Relaxed structures from a DFT study of interstitial B at the Si core of the Lomer edge dislocation in SiC (F-43m)

They can include metastable forms and reference structures, such as a clean host or a free molecule. Learned potentials proposed many of the starting structures, and made any amorphous part.

The defect in the dipole's cell (BC280Si280, charge +1), relaxed in r2SCAN:
561
Lattice="15.3561 -15.482 -1.5404 15.3562 15.482 1.5401 0 0 12.3218" pbc="T T T"
Si 15.294 -13.821 0
C 13.903 -12.65 0
C 16.946 -12.722 0
Si 15.734 -9.392 0.002
Si 18.806 -9.431 0.006
Si 12.729 -9.315 0.001
Si 9.724 -9.203 0
C 14.268 -8.26 0.001
C 17.301 -8.298 0.003
C 20.411 -8.338 0.008
C 8.185 -8.187 0
C 11.264 -8.201 0.001
Si 6.649 -5.152 0
Si 9.726 -5.156 0
Si 12.742 -5.075 0.002
Si 15.743 -4.997 0.002
Si 18.826 -4.949 0.002
Si 21.969 -4.881 0.001
Si 25.119 -4.884 0
C 8.189 -4.164 -0.001
C 11.204 -4.059 0.002
C 5.182 -4.043 -0.002
C 14.182 -3.92 0.004
C 17.227 -3.867 0.002
C 20.347 -3.795 0.001
C 26.743 -3.797 0
C 23.545 -3.698 0
Si 7.04 -0.997 -0.013
Si 9.386 -1.043 -0.003
Si 4.141 -0.68 0.004
Si 12.304 -0.746 0.028
Si 1.099 -0.587 0.001
Si 15.302 -0.603 0.002
Si 18.382 -0.523 0.001
Si 28.717 -0.519 0
Si 21.562 -0.367 0
Si 25.532 -0.366 0
C 10.658 0.268 0.05
C 15.055 -14.907 1.541
Si 14.063 -11.562 1.54
Si 17.107 -11.629 1.541
C 18.746 -10.555 1.541
C 15.653 -10.486 1.541
C 12.67 -10.37 1.54
Si 8.185 -7.176 1.54
Si 11.268 -7.182 1.541
Si 14.284 -7.195 1.542
Si 17.322 -7.191 1.543
Si 20.427 -7.195 1.546
Si 23.542 -7.21 1.542
C 6.64 -6.165 1.54
C 9.731 -6.168 1.541
C 12.777 -6.117 1.542
C 15.789 -6.085 1.543
C 18.865 -6.073 1.543
C 21.988 -6.039 1.541
Si 8.188 -3.162 1.537
Si 5.255 -2.998 1.535
Si 11.137 -3.023 1.543
Si 17.116 -2.767 1.542
Si 20.268 -2.67 1.541
Si 26.825 -2.671 1.54
Si 23.546 -2.54 1.541
C 6.781 -2.017 1.527
C 9.613 -2.046 1.541
C 3.92 -1.754 1.542
C 15.49 -1.685 1.544
C 18.576 -1.618 1.541
C 28.518 -1.615 1.541
C 21.781 -1.483 1.541
C 25.312 -1.483 1.54
Si 6.194 1.45 1.54
Si 10.236 1.393 1.533
Si 3.016 1.598 1.541
Si 13.373 1.577 1.539
Si 16.442 1.654 1.54
Si 19.45 1.756 1.54
Si 27.638 1.758 1.54
Si 22.256 2.086 1.54
Si 24.83 2.086 1.54
C 8.12 2.423 1.52
C 11.629 2.645 1.539
C 4.745 2.664 1.54
C 14.784 2.752 1.54
C 17.827 2.83 1.54
C 20.705 3.051 1.54
C 26.381 3.051 1.54
C 23.543 3.324 1.54
Si 9.744 5.936 1.542
Si 12.906 6.034 1.54
Si 15.989 6.087 1.541
Si 18.997 6.167 1.541
Si 22.002 6.28 1.541
C 8.178 7.105 1.541
C 11.292 7.114 1.536
C 14.417 7.173 1.54
C 17.457 7.223 1.541
C 20.462 7.282 1.541
Si 18.998 10.42 1.54
Si 12.904 10.528 1.54
Si 15.995 10.492 1.541
C 14.509 11.617 1.54
C 17.562 11.578 1.541
Si 14.073 -2.847 1.551
C 12.489 -1.797 1.561
Si 6.588 5.976 1.559
Si 15.301 -13.82 3.08
C 13.907 -12.65 3.081
C 16.956 -12.722 3.08
Si 15.739 -9.395 3.081
Si 18.817 -9.438 3.08
Si 12.731 -9.316 3.081
Si 9.724 -9.203 3.081
C 20.425 -8.351 3.081
C 14.271 -8.262 3.081
C 17.308 -8.303 3.08
C 8.185 -8.188 3.081
C 11.265 -8.202 3.081
Si 6.648 -5.151 3.08
Si 9.722 -5.155 3.08
Si 12.738 -5.074 3.082
Si 15.741 -4.997 3.084
Si 18.824 -4.947 3.081
Si 21.969 -4.881 3.081
Si 25.12 -4.884 3.081
C 8.185 -4.162 3.079
C 11.199 -4.059 3.082
C 5.181 -4.041 3.077
C 14.178 -3.921 3.087
C 17.223 -3.865 3.082
C 20.346 -3.794 3.081
C 26.744 -3.797 3.081
C 23.545 -3.698 3.081
Si 7.04 -1.021 3.079
Si 9.344 -1.039 3.082
Si 4.164 -0.673 3.081
Si 12.227 -0.697 3.084
Si 1.111 -0.585 3.081
Si 15.273 -0.595 3.081
Si 18.37 -0.521 3.081
Si 28.722 -0.518 3.081
Si 21.558 -0.366 3.081
Si 25.533 -0.366 3.08
C 5.886 0.387 3.078
C 10.499 0.366 3.086
C 2.784 0.517 3.081
C 13.596 0.503 3.082
C 16.679 0.57 3.081
C 19.77 0.671 3.081
C 27.319 0.672 3.081
C 22.726 1.069 3.081
C 24.361 1.069 3.08
Si 8.174 3.575 3.084
Si 4.887 3.768 3.083
Si 11.477 3.755 3.082
Si 14.619 3.847 3.081
Si 17.665 3.919 3.081
Si 20.611 4.103 3.081
Si 26.473 4.103 3.081
Si 23.542 4.29 3.08
C 6.582 4.787 3.081
C 9.776 4.768 3.077
C 12.975 4.915 3.08
C 16.072 4.993 3.081
C 19.057 5.112 3.081
C 22.013 5.274 3.081
C 25.07 5.274 3.081
Si 11.292 8.27 3.08
Si 14.405 8.286 3.081
Si 17.446 8.292 3.081
Si 20.459 8.303 3.08
C 9.741 9.439 3.081
C 12.859 9.398 3.08
C 15.941 9.399 3.081
C 18.955 9.373 3.08
Si 14.624 12.719 3.081
Si 17.68 12.66 3.082
C 16.254 13.809 3.082
C 15.055 -14.907 4.621
Si 14.063 -11.562 4.621
Si 17.107 -11.629 4.62
C 18.746 -10.555 4.62
C 15.653 -10.486 4.62
C 12.67 -10.37 4.621
Si 8.184 -7.176 4.62
Si 11.267 -7.182 4.62
Si 14.284 -7.195 4.62
Si 17.322 -7.192 4.619
Si 20.427 -7.196 4.616
Si 23.542 -7.21 4.619
C 6.639 -6.164 4.621
C 9.729 -6.168 4.621
C 12.775 -6.118 4.62
C 15.79 -6.088 4.62
C 18.865 -6.073 4.618
C 21.988 -6.039 4.62
Si 8.186 -3.164 4.621
Si 5.251 -3.003 4.621
Si 11.129 -3.019 4.621
Si 14.057 -2.834 4.621
Si 17.109 -2.765 4.621
Si 20.265 -2.669 4.62
Si 26.826 -2.67 4.621
Si 23.546 -2.54 4.621
C 6.772 -2.031 4.621
C 9.609 -2.045 4.621
C 3.923 -1.752 4.621
C 12.459 -1.771 4.621
C 15.477 -1.679 4.621
C 18.569 -1.616 4.621
C 28.52 -1.615 4.621
C 21.778 -1.483 4.621
C 25.313 -1.483 4.621
Si 6.219 1.441 4.621
Si 10.154 1.431 4.621
Si 3.031 1.6 4.621
Si 13.344 1.589 4.621
Si 16.431 1.657 4.621
Si 19.446 1.757 4.621
Si 27.641 1.759 4.621
Si 22.255 2.086 4.621
Si 24.831 2.086 4.621
C 8.178 2.404 4.621
C 11.604 2.648 4.621
C 4.766 2.66 4.621
C 14.772 2.752 4.621
C 17.822 2.83 4.621
C 20.703 3.051 4.621
C 26.382 3.051 4.621
C 23.542 3.324 4.621
Si 6.612 5.949 4.621
Si 9.75 5.937 4.621
Si 12.907 6.035 4.621
Si 15.989 6.087 4.621
Si 18.997 6.167 4.621
Si 22.002 6.279 4.621
C 8.185 7.103 4.621
C 11.297 7.117 4.621
C 14.418 7.174 4.621
C 17.457 7.223 4.621
C 20.461 7.282 4.621
Si 18.998 10.421 4.619
Si 12.905 10.527 4.621
Si 15.995 10.492 4.621
C 14.509 11.617 4.621
C 17.562 11.578 4.621
Si 15.294 -13.821 6.161
C 13.903 -12.65 6.161
C 16.946 -12.722 6.161
Si 15.734 -9.393 6.159
Si 18.806 -9.432 6.155
Si 12.728 -9.315 6.16
Si 9.723 -9.203 6.161
C 14.268 -8.26 6.16
C 17.301 -8.299 6.158
C 20.411 -8.338 6.153
C 8.184 -8.187 6.161
C 11.263 -8.201 6.16
Si 6.648 -5.151 6.162
Si 9.722 -5.155 6.161
Si 12.738 -5.075 6.159
Si 15.741 -4.997 6.157
Si 18.824 -4.949 6.159
Si 21.968 -4.881 6.159
Si 25.119 -4.884 6.16
C 8.185 -4.162 6.163
C 11.199 -4.059 6.159
C 5.181 -4.041 6.165
C 14.178 -3.921 6.155
C 17.223 -3.866 6.159
C 20.345 -3.795 6.16
C 26.743 -3.797 6.161
C 23.545 -3.698 6.161
Si 7.04 -1.021 6.162
Si 9.344 -1.039 6.16
Si 4.164 -0.673 6.16
Si 12.227 -0.698 6.157
Si 1.111 -0.585 6.161
Si 15.273 -0.595 6.161
Si 18.37 -0.521 6.161
Si 28.722 -0.518 6.161
Si 21.558 -0.367 6.161
Si 25.533 -0.366 6.161
C 5.886 0.387 6.163
C 10.499 0.366 6.156
C 2.784 0.517 6.161
C 13.596 0.503 6.16
C 16.679 0.57 6.161
C 19.77 0.671 6.161
C 27.319 0.672 6.161
C 22.726 1.069 6.161
C 24.361 1.069 6.161
Si 8.174 3.575 6.157
Si 4.887 3.768 6.158
Si 11.477 3.755 6.16
Si 14.619 3.847 6.161
Si 17.665 3.919 6.161
Si 20.611 4.103 6.161
Si 26.472 4.103 6.161
Si 23.542 4.29 6.161
C 6.582 4.787 6.16
C 9.776 4.768 6.165
C 12.975 4.914 6.162
C 16.072 4.993 6.161
C 19.057 5.112 6.161
C 22.013 5.274 6.161
C 25.07 5.274 6.161
Si 11.292 8.27 6.161
Si 14.405 8.286 6.161
Si 17.447 8.292 6.161
Si 20.459 8.303 6.161
C 9.741 9.438 6.161
C 12.859 9.398 6.162
C 15.941 9.399 6.161
C 18.956 9.375 6.161
Si 14.626 12.72 6.161
Si 17.683 12.662 6.161
C 16.257 13.811 6.161
C 15.044 -14.909 7.701
Si 14.054 -11.562 7.701
Si 17.086 -11.628 7.7
C 15.641 -10.482 7.7
C 18.719 -10.542 7.697
C 12.665 -10.368 7.701
Si 8.184 -7.176 7.701
Si 11.267 -7.182 7.701
Si 14.283 -7.194 7.7
Si 17.319 -7.191 7.699
Si 20.423 -7.194 7.697
Si 23.537 -7.207 7.699
C 6.64 -6.165 7.702
C 9.731 -6.168 7.701
C 12.776 -6.116 7.7
C 15.788 -6.085 7.699
C 18.863 -6.073 7.699
C 21.985 -6.038 7.7
Si 8.188 -3.163 7.705
Si 5.255 -2.998 7.706
Si 11.137 -3.024 7.698
Si 14.073 -2.848 7.691
Si 17.116 -2.768 7.699
Si 20.267 -2.671 7.7
Si 26.825 -2.67 7.701
Si 23.546 -2.54 7.701
C 6.781 -2.017 7.715
C 9.613 -2.047 7.701
C 3.92 -1.755 7.699
C 12.489 -1.797 7.681
C 15.49 -1.686 7.698
C 18.576 -1.618 7.7
C 28.518 -1.615 7.701
C 21.78 -1.484 7.701
C 25.312 -1.483 7.701
Si 6.195 1.45 7.701
Si 10.236 1.393 7.709
Si 3.017 1.598 7.701
Si 13.373 1.577 7.703
Si 16.442 1.654 7.702
Si 19.45 1.756 7.701
Si 27.638 1.758 7.701
Si 22.256 2.086 7.701
Si 24.83 2.087 7.701
C 8.12 2.423 7.722
C 11.629 2.645 7.703
C 4.745 2.664 7.701
C 14.784 2.752 7.702
C 17.827 2.83 7.701
C 20.705 3.051 7.701
C 26.381 3.051 7.701
C 23.543 3.324 7.701
Si 9.744 5.935 7.699
Si 6.588 5.976 7.682
Si 12.906 6.034 7.701
Si 15.989 6.088 7.7
Si 18.997 6.168 7.701
Si 22.001 6.28 7.701
C 8.178 7.105 7.701
C 11.292 7.113 7.705
C 14.417 7.173 7.702
C 17.457 7.223 7.7
C 20.462 7.283 7.701
Si 18.998 10.421 7.703
Si 12.905 10.528 7.701
Si 15.995 10.492 7.701
C 14.509 11.617 7.701
C 17.562 11.578 7.701
Si 15.275 -13.821 9.241
C 16.904 -12.719 9.241
C 13.888 -12.65 9.241
Si 15.731 -9.392 9.241
Si 18.8 -9.43 9.241
Si 12.727 -9.315 9.241
Si 9.723 -9.202 9.241
C 14.266 -8.259 9.241
C 17.297 -8.297 9.241
C 20.407 -8.338 9.241
C 8.184 -8.187 9.242
C 11.263 -8.2 9.241
Si 6.649 -5.152 9.242
Si 9.726 -5.156 9.242
Si 12.741 -5.075 9.24
Si 15.743 -4.997 9.24
Si 18.826 -4.95 9.241
Si 21.968 -4.881 9.241
Si 25.118 -4.884 9.241
C 8.188 -4.165 9.243
C 11.203 -4.059 9.24
C 5.182 -4.043 9.244
C 14.181 -3.92 9.238
C 17.227 -3.867 9.24
C 20.346 -3.795 9.241
C 26.743 -3.797 9.241
C 23.545 -3.698 9.241
Si 9.386 -1.043 9.245
Si 4.141 -0.68 9.238
Si 12.304 -0.746 9.213
Si 1.099 -0.587 9.24
Si 15.302 -0.604 9.24
Si 18.382 -0.523 9.241
Si 28.717 -0.519 9.241
Si 21.561 -0.367 9.241
Si 25.532 -0.366 9.241
C 10.658 0.268 9.192
C 5.847 0.388 9.243
C 2.763 0.514 9.241
C 13.647 0.485 9.238
C 16.702 0.566 9.241
C 19.78 0.67 9.241
C 27.314 0.671 9.241
C 22.729 1.069 9.241
C 24.361 1.069 9.241
Si 8.066 3.675 9.164
Si 11.495 3.735 9.243
Si 4.834 3.777 9.233
Si 14.63 3.845 9.241
Si 17.67 3.918 9.241
Si 20.613 4.103 9.241
Si 26.469 4.103 9.241
Si 23.541 4.29 9.241
C 6.525 4.837 9.225
C 12.975 4.914 9.243
C 16.076 4.996 9.241
C 19.059 5.113 9.241
C 22.014 5.275 9.241
C 25.068 5.275 9.241
Si 11.29 8.27 9.242
Si 14.404 8.286 9.241
Si 17.446 8.291 9.241
Si 20.459 8.303 9.242
C 9.739 9.438 9.241
C 12.858 9.398 9.242
C 15.94 9.399 9.241
C 18.955 9.373 9.242
Si 14.624 12.719 9.241
Si 17.68 12.66 9.24
C 16.254 13.809 9.24
Si 7.04 -0.997 9.255
C 9.747 4.749 9.257
C 15.044 -14.909 10.782
Si 14.054 -11.562 10.782
Si 17.086 -11.627 10.783
C 15.641 -10.481 10.783
C 18.719 -10.542 10.785
C 12.665 -10.368 10.782
Si 8.185 -7.176 10.782
Si 11.269 -7.182 10.782
Si 14.284 -7.194 10.782
Si 17.319 -7.19 10.783
Si 20.424 -7.194 10.785
Si 23.537 -7.207 10.783
C 6.64 -6.166 10.782
C 9.732 -6.168 10.782
C 12.777 -6.116 10.782
C 15.788 -6.084 10.782
C 18.864 -6.073 10.783
C 21.985 -6.039 10.782
Si 8.193 -3.164 10.782
Si 5.255 -2.999 10.782
Si 11.146 -3.025 10.782
Si 14.078 -2.847 10.782
Si 17.121 -2.77 10.782
Si 20.27 -2.671 10.782
Si 26.824 -2.671 10.781
Si 23.546 -2.54 10.782
C 6.785 -2.02 10.782
C 9.622 -2.05 10.782
C 3.92 -1.755 10.782
C 12.495 -1.792 10.782
C 15.498 -1.688 10.782
C 18.581 -1.619 10.782
C 28.517 -1.616 10.781
C 21.782 -1.484 10.782
C 25.311 -1.483 10.782
Si 10.584 1.213 10.782
Si 5.972 1.453 10.782
Si 2.957 1.602 10.782
Si 13.449 1.568 10.782
Si 16.466 1.652 10.782
B 8.761 1.824 10.783
Si 19.459 1.756 10.782
Si 27.631 1.758 10.781
Si 22.258 2.086 10.782
Si 24.829 2.087 10.782
C 7.606 2.59 10.782
C 11.754 2.627 10.782
C 4.615 2.68 10.782
C 14.829 2.753 10.782
C 17.843 2.831 10.782
C 20.71 3.052 10.782
C 26.377 3.052 10.782
C 23.543 3.325 10.782
Si 9.734 5.939 10.782
Si 6.584 5.982 10.782
Si 12.904 6.035 10.782
Si 15.989 6.087 10.782
Si 18.997 6.168 10.782
Si 22.002 6.28 10.782
C 8.173 7.108 10.782
C 11.288 7.113 10.782
C 14.416 7.173 10.782
C 17.457 7.223 10.782
C 20.461 7.282 10.782
Si 18.998 10.42 10.782
Si 12.904 10.528 10.782
Si 15.995 10.492 10.781
C 14.509 11.617 10.781
C 17.562 11.578 10.781
C 5.847 0.388 12.321
C 2.763 0.514 12.322
C 13.647 0.485 12.325
C 16.702 0.566 12.323
C 19.78 0.67 12.322
C 27.314 0.671 12.322
C 22.729 1.069 12.322
C 24.361 1.069 12.322
Si 11.495 3.735 12.32
Si 4.834 3.777 12.33
Si 14.63 3.845 12.322
Si 17.67 3.918 12.322
Si 20.613 4.103 12.322
Si 26.469 4.103 12.322
Si 23.541 4.29 12.322
C 9.747 4.749 12.307
C 6.525 4.837 12.339
C 12.974 4.914 12.321
C 16.076 4.995 12.323
C 19.059 5.113 12.322
C 22.014 5.275 12.322
C 25.068 5.275 12.322
Si 11.29 8.27 12.321
Si 14.404 8.287 12.322
Si 17.446 8.291 12.322
Si 20.459 8.302 12.322
C 9.739 9.439 12.322
C 12.858 9.398 12.321
C 15.94 9.399 12.322
C 18.955 9.373 12.322
Si 14.623 12.719 12.322
Si 17.679 12.659 12.322
C 16.253 13.809 12.322
Si 8.066 3.675 12.399
